Simulation summary

| compound | space group | case | functional | computed direct band gap [eV] |
|---|---|---|---|---|
| Cu₂GeCl₆ | R-3, rhombohedral | on the lattice of Cu2SnCl6 | r2SCAN+D3(BJ) | 0.602 |